{"formula": "TiVRuAl", "sg": "F-43m", "xc": "r2SCAN", "Ti–Ru nearest-neighbor distance [Å]": 2.66, "V–Al nearest-neighbor distance [Å]": 2.66}
{"formula": "Cu2Ag2Zn3", "sg": "C2/m", "xc": "r2SCAN", "nearest-neighbour Cu–Cu distance [Å]": 2.53, "nearest-neighbour Zn–Zn distance [Å]": 2.53, "Cu–Zn nearest-neighbor distance [Å]": 2.61, "Cu–Ag nearest-neighbor distance [Å]": 2.68}
{"formula": "BiY₂H₃", "sg": "C2/m", "xc": "r2SCAN", "Y–H nearest-neighbor distance [Å]": 2.13, "nearest-neighbour H–H distance [Å]": 2.17, "Y–Bi nearest-neighbor distance [Å]": 3.15}
{"formula": "Cr₂AgAcO₈", "sg": "P3̄m1", "xc": "r2SCAN", "Cr–O nearest-neighbor distance [Å]": 1.64, "Ag–O nearest-neighbor distance [Å]": 2.37, "Ac–O nearest-neighbor distance [Å]": 2.58}
{"formula": "In₄AgPt₂", "sg": "R3̄m", "xc": "r2SCAN", "Pt–In nearest-neighbor distance [Å]": 2.73, "Pt–Ag nearest-neighbor distance [Å]": 2.77}
{"formula": "Na4MnNp3Se8", "sg": "R-3m", "xc": "r2SCAN+rVV10", "Mn–Se nearest-neighbor distance [Å]": 2.81, "Np–Se nearest-neighbor distance [Å]": 2.89, "Na–Se nearest-neighbor distance [Å]": 2.98}
{"formula": "Al₆Zn₂Ba", "sg": "P4/mmm", "xc": "r2SCAN", "nearest-neighbour Zn–Zn distance [Å]": 2.57, "Zn–Al nearest-neighbor distance [Å]": 2.70, "nearest-neighbour Al–Al distance [Å]": 2.75, "Ba–Al nearest-neighbor distance [Å]": 3.51}
{"formula": "Ba3SrGa", "sg": "C2/m", "xc": "r2SCAN", "Sr–Ga nearest-neighbor distance [Å]": 3.18, "Ba–Ga nearest-neighbor distance [Å]": 3.26}
{"formula": "ThAg₂Br₆", "sg": "Pnnm", "xc": "r2SCAN+rVV10", "Ag–Br nearest-neighbor distance [Å]": 2.82, "Th–Br nearest-neighbor distance [Å]": 2.85}
{"formula": "AlRuCrTi", "sg": "F4̄3m", "xc": "r2SCAN", "Cr–Al nearest-neighbor distance [Å]": 2.64, "Ti–Cr nearest-neighbor distance [Å]": 2.64, "Ti–Ru nearest-neighbor distance [Å]": 2.64}
{"formula": "Heusler AlTiPd₂", "xc": "r2SCAN", "Pd–Al nearest-neighbor distance [Å]": 2.69, "Pd–Ti nearest-neighbor distance [Å]": 2.69}
{"formula": "Ti₃Cd₂O₈", "sg": "C2/m", "xc": "r2SCAN", "Ti–O nearest-neighbor distance [Å]": 1.89, "Cd–O nearest-neighbor distance [Å]": 2.23}
{"formula": "CuRb₅Sb₂", "sg": "R3̄m", "xc": "r2SCAN+rVV10", "Cu–Sb nearest-neighbor distance [Å]": 2.48, "Rb–Cu nearest-neighbor distance [Å]": 3.62, "Rb–Sb nearest-neighbor distance [Å]": 3.65, "nearest-neighbour Rb–Rb distance [Å]": 3.81}
{"formula": "Ga₂Pt₃PdLa₂", "sg": "P3m1", "xc": "r2SCAN", "Pt–Ga nearest-neighbor distance [Å]": 2.60, "Pd–Ga nearest-neighbor distance [Å]": 2.65, "La–Pt nearest-neighbor distance [Å]": 3.06}
{"formula": "Ra2GdUO6", "sg": "Fm-3m", "xc": "r2SCAN+U", "U–O nearest-neighbor distance [Å]": 2.15, "Gd–O nearest-neighbor distance [Å]": 2.28, "Ra–O nearest-neighbor distance [Å]": 3.14}
{"formula": "Pd₂CoCs₂Se₄", "sg": "Fmmm", "xc": "r2SCAN+rVV10", "Co–Se nearest-neighbor distance [Å]": 2.35, "Pd–Se nearest-neighbor distance [Å]": 2.47, "Cs–Se nearest-neighbor distance [Å]": 3.67}
{"formula": "Na3Al2(PO4)2F3", "sg": "Cmc21", "xc": "r2SCAN", "P–O nearest-neighbor distance [Å]": 1.53, "Al–F nearest-neighbor distance [Å]": 1.83, "Na–O nearest-neighbor distance [Å]": 2.34, "Na–F nearest-neighbor distance [Å]": 2.35}
{"formula": "Ni₂Ba₂RbF₉", "sg": "R3m", "xc": "r2SCAN+U", "Ni–F nearest-neighbor distance [Å]": 1.95, "Ba–F nearest-neighbor distance [Å]": 2.68, "Rb–F nearest-neighbor distance [Å]": 2.85}
{"formula": "TaNa₂RbSe₄", "sg": "I4̄2m", "xc": "r2SCAN+rVV10", "Ta–Se nearest-neighbor distance [Å]": 2.40, "Na–Se nearest-neighbor distance [Å]": 2.87, "Rb–Se nearest-neighbor distance [Å]": 3.59}
{"formula": "HfGeSi", "sg": "Cmcm", "xc": "r2SCAN", "nearest-neighbour Ge–Ge distance [Å]": 2.56, "nearest-neighbour Si–Si distance [Å]": 2.62, "Hf–Ge nearest-neighbor distance [Å]": 2.72}
{"formula": "Zr₃Mn₂S₈", "sg": "C2/m", "xc": "r2SCAN", "Mn–S nearest-neighbor distance [Å]": 2.42, "Zr–S nearest-neighbor distance [Å]": 2.50}
{"formula": "CaLiGe₂", "sg": "Pnma", "xc": "r2SCAN", "nearest-neighbour Ge–Ge distance [Å]": 2.47, "Li–Ge nearest-neighbor distance [Å]": 2.63, "Ca–Ge nearest-neighbor distance [Å]": 3.10}
{"formula": "Na2NdYSe4", "sg": "P2/m", "xc": "r2SCAN+rVV10", "Y–Se nearest-neighbor distance [Å]": 2.88, "Nd–Se nearest-neighbor distance [Å]": 2.94, "Na–Se nearest-neighbor distance [Å]": 2.99}
{"formula": "AuY₆Te₅", "sg": "C2/m", "xc": "r2SCAN+rVV10", "Y–Au nearest-neighbor distance [Å]": 2.84, "Y–Te nearest-neighbor distance [Å]": 3.08}
{"formula": "BiNa₂AsTe₄", "sg": "P2/m", "xc": "r2SCAN+rVV10", "As–Te nearest-neighbor distance [Å]": 2.94, "Bi–Te nearest-neighbor distance [Å]": 3.11, "Na–Te nearest-neighbor distance [Å]": 3.15}
{"formula": "Ag₆ClF₅", "sg": "C2/m", "xc": "r2SCAN", "Ag–F nearest-neighbor distance [Å]": 2.37, "Ag–Cl nearest-neighbor distance [Å]": 2.65}
{"formula": "InAg₂Sc₃", "sg": "P4/mmm", "xc": "r2SCAN", "Sc–Ag nearest-neighbor distance [Å]": 2.94, "Sc–In nearest-neighbor distance [Å]": 3.08}
{"formula": "C₁₈H₁₂Fe₂O₇S", "sg": "P1̄", "xc": "r2SCAN+rVV10", "H–C nearest-neighbor distance [Å]": 1.08, "C–O nearest-neighbor distance [Å]": 1.14, "nearest-neighbour C–C distance [Å]": 1.39, "Fe–C nearest-neighbor distance [Å]": 1.74, "C–S nearest-neighbor distance [Å]": 1.78}
{"formula": "Zr4NiSi4", "sg": "C2/m", "xc": "r2SCAN", "Ni–Si nearest-neighbor distance [Å]": 2.31, "nearest-neighbour Si–Si distance [Å]": 2.43, "Zr–Si nearest-neighbor distance [Å]": 2.73}
{"formula": "Ag₂CeBr₈", "sg": "C2/m", "xc": "r2SCAN+rVV10", "nearest-neighbour Br–Br distance [Å]": 2.35, "Ag–Br nearest-neighbor distance [Å]": 2.61, "Ce–Br nearest-neighbor distance [Å]": 2.79}
{"formula": "Sr6Bi2PN", "sg": "P21/c", "xc": "r2SCAN+rVV10", "Sr–N nearest-neighbor distance [Å]": 2.62, "Sr–P nearest-neighbor distance [Å]": 2.91, "Sr–Bi nearest-neighbor distance [Å]": 3.43}
{"formula": "Zn4O(PO4)2", "sg": "P21", "xc": "r2SCAN", "P–O nearest-neighbor distance [Å]": 1.51, "Zn–O nearest-neighbor distance [Å]": 1.87}